First-principles data

(Mg, Zr)-codoped w-GaN with Mg on 16.7% and Zr on 16.7% of cation sites, (0001) film at -2% biaxial strain, one quasi-random Ga32Mg8Zr8N48 cell, uniform polarization reversal through the layered hexagonal structure by r²SCAN+rVV10 => mean travel of the anions relative to the cations 1.310 Å, effective charge of an anion over its travel -2.92 e
Pca2₁ ZrO2 with Sc on 6.25% and W on 3.12% of the cation sites, stress-free, one quasi-random Zr29Sc2WO64 cell, uniform polarization reversal with the polar and spacer layers swapping roles by r²SCAN+rVV10 => mean travel of the anions relative to the cations 0.567 Å, effective charge of an anion over its travel -1.97 e
Er-doped polar orthorhombic ZrO2 (Pca2₁) with Er on 6.25% of cation sites and charge-compensating vacancies on 1.56% of O sites, (111) film at 0% biaxial strain, one quasi-random Zr30Er2O63 cell, uniform polarization reversal with the polar and spacer layers swapping roles by r²SCAN+rVV10 => mean travel of the anions relative to the cations 0.528 Å, effective charge of an anion over its travel -1.97 e